[PBEsol] Ba2Cu3 [R-3m] (remark: without LO-TO splitting): top zone-centre optical mode = 154 1/cm
[PBEsol] SrMg2H6 [P4/mmm] (remark: without LO-TO splitting): top zone-centre optical mode = 1739 1/cm